Simulation summary

According to RPBE//rev-vdW-DF2, the reaction C2H4* → 2 CH2* on Co(0001) has an activation barrier from the adsorbed reactant of 1.09 eV and an energy of the transition state relative to the gas-phase reactant of 0.81 eV.
At the transition-state theory on r2SCAN+rVV10 level, the reaction Ru(tmm)(CO)3 → Ru(tmm)(CO)2* + CO (Ru(tmm)(CO)3 = tricarbonyl(trimethylenemethane)ruthenium) at a full inhibitor layer of (dimethylamino)trimethylsilane (bound by SiMe3(NMe2) + H* → SiC3H9* + C2H7N; 3.0 per nm²), less one molecule per cell, on hydroxylated monoclinic ZrO2 (-111) surface with a bridging OH density of 4.5 nm⁻² (1.33 nm² cell, gas at 10 Pa) (remark: not checked against measurements; an unconfirmed saddle; with estimated vibrations) shows a log10 of the net rate per site in s⁻¹, ignoring competing reactions (150 °C) of -14.3, a log10 of the net rate per site in s⁻¹, ignoring competing reactions (250 °C) of -11.8 and a log10 of the net rate per site in s⁻¹, ignoring competing reactions (350 °C) of -10.0.